Simulation summary

At the r2SCAN+rVV10 level, KYNb3Cl13 in P3 shows a shear modulus of 9 GPa and an elastic modulus of 23 GPa.
At the r2SCAN+rVV10 level, PdPt₃Sn₄S₄ in Pca2₁ shows a calculated energy gap of 0.59 eV.